Computed values

Calculations on an O atom (bonded to 2 In, 1 Ga and 1 Zn; 3.59 Å from the defect) at interstitial H (charge -1; as a hydroxyl; nearest metals Zn at 2.4 Å, Ga at 2.5 Å, In at 2.6 Å, Zn at 2.7 Å and Zn at 2.7 Å) in amorphous In-Ga-Zn oxide (In:Ga:Zn = 1:4:1) with DFT (r2SCAN) (remark: such values missed their lab check; a learned potential made the glass; it may ionize in a larger cell; metals trap two of the electrons, and in HSE06 such forms are almost never as stable as charge +1) yield a ¹⁷O quadrupole coupling constant (C_Q) of 2.68 MHz and an asymmetry ηQ of the quadrupole coupling tensor of 0.67.
With LAK on r2SCAN geometries, we obtain for an O atom (bonded to 2 In and 1 Ga; 3.23 Å from the defect) at an O vacancy (charge +2; the missing O was bonded to 1 In, 1 Ga and 2 Zn; nearest metals In at 2.2 Å, Zn at 2.3 Å, Ga at 2.5 Å, Zn at 2.6 Å and In at 3.6 Å) in amorphous phase of In-Ga-Zn-O with 3:2:1 cation stoichiometry (remark: such values missed their lab check; a learned potential made the glass; includes a lasting rearrangement of the glass) a ¹⁷O quadrupole coupling constant (C_Q) of 3.89 MHz.